DFT results

HSE06 run on CuHg2PCl2 [Fdd2] finished: calculated least direct gap = 2.49 eV, density = 5.57 g/cm³
HSE06 run on Zn2SiO4 [Pbca] finished: calculated least direct gap = 4.61 eV, density = 4.53 g/cm³, energy above competing phases = 54 meV/atom [measured: Zn2SiO4 (willemite, R-3): band gap 5.4 eV, density 3.9 g/cm³]
HSE06 run on Li2Mg3Ge2Se8 [P21/m] finished: calculated least direct gap = 2.20 eV, calculated band gap with spin-orbit coupling = 2.08 eV
HSE06 run on gallium arsenate [Imma] finished: calculated least direct gap = 4.84 eV, calculated band gap with spin-orbit coupling = 4.69 eV, density = 4.54 g/cm³, energy above competing phases = 52 meV/atom [measured: GaAsO4 (hexagonal, P3121): density 4.2 g/cm³]
HSE06 run on K2SeO3 [P-3m1] finished: calculated least direct gap = 5.95 eV
HSE06 run on ZnAuF7 [Pmma] finished: calculated least direct gap = 3.53 eV, calculated band gap with spin-orbit coupling = 3.20 eV
HSE06 run on AgNpO4 [P21/c] finished: calculated least direct gap = 2.50 eV
HSE06 run on La2InAsN2 [P63mc] finished: calculated least direct gap = 1.79 eV, density = 6.10 g/cm³
HSE06 run on RbKCu2Se2 [P-3m1] finished: calculated least direct gap = 1.27 eV, calculated band gap with spin-orbit coupling = 1.23 eV, density = 4.43 g/cm³, energy above competing phases = 21 meV/atom
HSE06 run on Cd4TeS7 [R3] finished: calculated least direct gap = 2.17 eV, calculated band gap with spin-orbit coupling = 1.83 eV
HSE06 run on Lu7RhGe4O20 [P1] finished: calculated least direct gap = 3.68 eV, calculated band gap with spin-orbit coupling = 3.65 eV
HSE06 run on double perovskite tricalcium tungstate finished: calculated least direct gap = 4.90 eV
HSE06 run on PmCdF5 [P-1] (remark: 4f levels left out) finished: calculated least direct gap = 6.26 eV, calculated band gap with spin-orbit coupling = 6.16 eV
r2SCAN run on pyrochlore Hg2Nb2O7 finished: calculated least direct gap = 1.54 eV
HSE06 run on Cu2CdSnSeS3 [Cm] finished: calculated least direct gap = 0.97 eV
HSE06 run on LiVSi2N4 [P63/mmc] finished: calculated least direct gap = 1.59 eV
PBE0 run on CaLaBiO2F4 [P3m1] finished: calculated least direct gap = 6.23 eV, density = 6.07 g/cm³, energy above competing phases = 34 meV/atom
HSE06 run on NaZnInS3 [R3m] finished: calculated least direct gap = 3.13 eV, calculated band gap with spin-orbit coupling = 3.05 eV
HSE06 run on Y2MgTe4 [Pnma] finished: calculated least direct gap = 1.96 eV
HSE06 run on Cu3In5As2Se6 [I-43m] finished: calculated least direct gap = 0.70 eV
r2SCAN+rVV10 run on SrCaHf2O6 [Pmc21] finished: calculated least direct gap = 4.90 eV
HSE06 run on MgPt3O6 [Cmmm] finished: calculated least direct gap = 1.37 eV
HSE06 run on LiGa5S8 [C2] finished: calculated least direct gap = 2.84 eV, calculated band gap with spin-orbit coupling = 2.83 eV
HSE06 run on B4 magnesium sulfide finished: calculated least direct gap = 4.57 eV
HSE06+D3 run on TiMo2O7F2 [C2/c] finished: calculated least direct gap = 3.10 eV, calculated band gap with spin-orbit coupling = 3.04 eV, density = 4.21 g/cm³, energy above competing phases = 74 meV/atom
HSE06 run on scandium aluminate [P63cm] finished: calculated least direct gap = 6.36 eV
HSE06 run on Te2S [C2] finished: calculated least direct gap = 1.43 eV
HSE06 run on Cu3Ta7O19 [P63/m] finished: calculated least direct gap = 2.69 eV, density = 8.62 g/cm³, energy above competing phases = 15 meV/atom
HSE06 run on ReAlSi [P4/nmm] finished: calculated least direct gap = 1.65 eV
HSE06 run on La3PaO7 [Cmcm] finished: calculated least direct gap = 4.59 eV, density = 7.05 g/cm³, energy above competing phases = 55 meV/atom
HSE06 run on AgCu2Ga3O6 [P-3m1] finished: calculated least direct gap = 3.18 eV, calculated band gap with spin-orbit coupling = 1.81 eV, density = 6.59 g/cm³, energy above competing phases = 29 meV/atom
HSE06 run on slaked lime [P-3m1] finished: calculated least direct gap = 6.05 eV